First-principles data

Q: What does PBEsol, harmonic give for GeInNaTe4 in I-4 (element: In)?
A: The PBEsol frequency of the lowest zone-center optical mode (imaginary given as negative) is 37 1/cm, the GGA-PBEsol frequency of the top Gamma-point phonon excluding the LO shift is 223 1/cm, the minimum phonon wavenumber over wave vectors that double the unit cell (DFT-PBEsol, negative when imaginary) is 10 1/cm, the most negative phonon frequency (PBEsol, 0 if no imaginary modes) is 0 1/cm, the maximum phonon frequency (PBEsol) is 230 1/cm and the PBEsol mean phonon frequency ⟨ω⟩ is 110 1/cm.

Task: estimate the PBEsol, harmonic result for LuAl2Si2 in P-3m1.
Answer: PBEsol frequency of the lowest zone-center optical mode (imaginary given as negative) 156 1/cm, GGA-PBEsol frequency of the top Gamma-point phonon excluding the LO shift 389 1/cm, minimum phonon wavenumber over wave vectors that double the unit cell (DFT-PBEsol, negative when imaginary) 62 1/cm, most negative phonon frequency (PBEsol, 0 if no imaginary modes) 0 1/cm, maximum phonon frequency (PBEsol) 390 1/cm and PBEsol mean phonon frequency ⟨ω⟩ 236 1/cm

Q: What does PBEsol, harmonic give for KScH2O in P4/mmm?
A: The PBEsol frequency of the lowest zone-center optical mode (imaginary given as negative) is 120 1/cm, the GGA-PBEsol frequency of the top Gamma-point phonon excluding the LO shift is 1238 1/cm, the minimum phonon wavenumber over wave vectors that double the unit cell (DFT-PBEsol, negative when imaginary) is 92 1/cm, the most negative phonon frequency (PBEsol, 0 if no imaginary modes) is 0 1/cm, the maximum phonon frequency (PBEsol) is 1526 1/cm and the PBEsol mean phonon frequency ⟨ω⟩ is 474 1/cm.

Task: estimate the PBEsol, harmonic result for ScNi2P2 in I4/mmm.
Answer: PBEsol frequency of the lowest zone-center optical mode (imaginary given as negative) 151 1/cm, GGA-PBEsol frequency of the top Gamma-point phonon excluding the LO shift 496 1/cm, minimum phonon wavenumber over wave vectors that double the unit cell (DFT-PBEsol, negative when imaginary) 95 1/cm, most negative phonon frequency (PBEsol, 0 if no imaginary modes) 0 1/cm, maximum phonon frequency (PBEsol) 496 1/cm and PBEsol mean phonon frequency ⟨ω⟩ 249 1/cm

Task: estimate the PBEsol, harmonic result for Hf3Ge2 in P4/mbm (element: Ge).
Answer: PBEsol frequency of the lowest zone-center optical mode (imaginary given as negative) 94 1/cm, GGA-PBEsol frequency of the top Gamma-point phonon excluding the LO shift 250 1/cm, minimum phonon wavenumber over wave vectors that double the unit cell (DFT-PBEsol, negative when imaginary) 56 1/cm, most negative phonon frequency (PBEsol, 0 if no imaginary modes) 0 1/cm, maximum phonon frequency (PBEsol) 251 1/cm and PBEsol mean phonon frequency ⟨ω⟩ 151 1/cm

Task: estimate the PBEsol, harmonic result for B2 AlRu (element: Ru).
Answer: PBEsol frequency of the lowest zone-center optical mode (imaginary given as negative) 321 1/cm, GGA-PBEsol frequency of the top Gamma-point phonon excluding the LO shift 321 1/cm, minimum phonon wavenumber over wave vectors that double the unit cell (DFT-PBEsol, negative when imaginary) 107 1/cm, most negative phonon frequency (PBEsol, 0 if no imaginary modes) 0 1/cm, maximum phonon frequency (PBEsol) 361 1/cm and PBEsol mean phonon frequency ⟨ω⟩ 238 1/cm

Q: What does PBEsol, harmonic give for CaF5Li2Na in P4/mmm?
A: The PBEsol frequency of the lowest zone-center optical mode (imaginary given as negative) is -72 1/cm, the GGA-PBEsol frequency of the top Gamma-point phonon excluding the LO shift is 573 1/cm, the minimum phonon wavenumber over wave vectors that double the unit cell (DFT-PBEsol, negative when imaginary) is -79 1/cm, the most negative phonon frequency (PBEsol, 0 if no imaginary modes) is -79 1/cm and the maximum phonon frequency (PBEsol) is 646 1/cm.

Q: What does PBEsol, harmonic give for PtSiTa in Pnma (element: Pt)?
A: The PBEsol frequency of the lowest zone-center optical mode (imaginary given as negative) is 68 1/cm, the GGA-PBEsol frequency of the top Gamma-point phonon excluding the LO shift is 433 1/cm, the minimum phonon wavenumber over wave vectors that double the unit cell (DFT-PBEsol, negative when imaginary) is 46 1/cm, the most negative phonon frequency (PBEsol, 0 if no imaginary modes) is 0 1/cm, the maximum phonon frequency (PBEsol) is 433 1/cm and the PBEsol mean phonon frequency ⟨ω⟩ is 198 1/cm.

Task: estimate the PBEsol, harmonic result for Bi4PdPt in P4/mmm.
Answer: PBEsol frequency of the lowest zone-center optical mode (imaginary given as negative) 54 1/cm, GGA-PBEsol frequency of the top Gamma-point phonon excluding the LO shift 123 1/cm, minimum phonon wavenumber over wave vectors that double the unit cell (DFT-PBEsol, negative when imaginary) 27 1/cm, most negative phonon frequency (PBEsol, 0 if no imaginary modes) 0 1/cm, maximum phonon frequency (PBEsol) 126 1/cm and PBEsol mean phonon frequency ⟨ω⟩ 87 1/cm

Q: What does PBEsol, harmonic give for Cs3AgO in P63/mmc (element: Ag)?
A: The PBEsol frequency of the lowest zone-center optical mode (imaginary given as negative) is 21 1/cm, the GGA-PBEsol frequency of the top Gamma-point phonon excluding the LO shift is 311 1/cm, the minimum phonon wavenumber over wave vectors that double the unit cell (DFT-PBEsol, negative when imaginary) is 9 1/cm, the most negative phonon frequency (PBEsol, 0 if no imaginary modes) is 0 1/cm, the maximum phonon frequency (PBEsol) is 311 1/cm and the PBEsol mean phonon frequency ⟨ω⟩ is 84 1/cm.

Q: What does PBEsol, harmonic give for BaBiSb in P21/m?
A: The PBEsol frequency of the lowest zone-center optical mode (imaginary given as negative) is 34 1/cm, the GGA-PBEsol frequency of the top Gamma-point phonon excluding the LO shift is 127 1/cm, the minimum phonon wavenumber over wave vectors that double the unit cell (DFT-PBEsol, negative when imaginary) is -11 1/cm, the most negative phonon frequency (PBEsol, 0 if no imaginary modes) is -11 1/cm and the maximum phonon frequency (PBEsol) is 136 1/cm.

Task: estimate the PBEsol, harmonic result for CdPbS2 in R-3m.
Answer: PBEsol frequency of the lowest zone-center optical mode (imaginary given as negative) 67 1/cm, GGA-PBEsol frequency of the top Gamma-point phonon excluding the LO shift 251 1/cm, minimum phonon wavenumber over wave vectors that double the unit cell (DFT-PBEsol, negative when imaginary) 42 1/cm, most negative phonon frequency (PBEsol, 0 if no imaginary modes) 0 1/cm, maximum phonon frequency (PBEsol) 251 1/cm and PBEsol mean phonon frequency ⟨ω⟩ 127 1/cm

Task: estimate the PBEsol, harmonic result for AuLuO2 in R-3m (element: Au).
Answer: PBEsol frequency of the lowest zone-center optical mode (imaginary given as negative) 80 1/cm, GGA-PBEsol frequency of the top Gamma-point phonon excluding the LO shift 661 1/cm, minimum phonon wavenumber over wave vectors that double the unit cell (DFT-PBEsol, negative when imaginary) -18 1/cm, most negative phonon frequency (PBEsol, 0 if no imaginary modes) -18 1/cm and maximum phonon frequency (PBEsol) 688 1/cm

Task: estimate the PBEsol, harmonic result for hexagonal antiperovskite Ba3NSb.
Answer: PBEsol frequency of the lowest zone-center optical mode (imaginary given as negative) 31 1/cm, GGA-PBEsol frequency of the top Gamma-point phonon excluding the LO shift 442 1/cm, minimum phonon wavenumber over wave vectors that double the unit cell (DFT-PBEsol, negative when imaginary) 9 1/cm, most negative phonon frequency (PBEsol, 0 if no imaginary modes) 0 1/cm, maximum phonon frequency (PBEsol) 442 1/cm and PBEsol mean phonon frequency ⟨ω⟩ 122 1/cm

Q: What does PBEsol, harmonic give for La3LiS4 in Pm-3m (element: Li)?
A: The PBEsol frequency of the lowest zone-center optical mode (imaginary given as negative) is -11 1/cm, the GGA-PBEsol frequency of the top Gamma-point phonon excluding the LO shift is 276 1/cm, the minimum phonon wavenumber over wave vectors that double the unit cell (DFT-PBEsol, negative when imaginary) is -13 1/cm and the maximum phonon frequency (PBEsol) is 287 1/cm.

Task: estimate the PBEsol, harmonic result for NiSi2P3 in Imm2.
Answer: PBEsol frequency of the lowest zone-center optical mode (imaginary given as negative) 131 1/cm, GGA-PBEsol frequency of the top Gamma-point phonon excluding the LO shift 506 1/cm, minimum phonon wavenumber over wave vectors that double the unit cell (DFT-PBEsol, negative when imaginary) 72 1/cm, most negative phonon frequency (PBEsol, 0 if no imaginary modes) 0 1/cm, maximum phonon frequency (PBEsol) 506 1/cm and PBEsol mean phonon frequency ⟨ω⟩ 305 1/cm